Compound; Symmetry; Method; Remark; Formation energy from the elements [eV per atom]
Sr3CaAu2O4Cl2; Pm; DFT-LDA; doubtful: it includes the strain energy of another functional's geometry; -2.34
Sr₃SnGe₂F₁₈; #155; SevenNet-l3i5+D3(BJ) (machine-learned potential); -; -3.13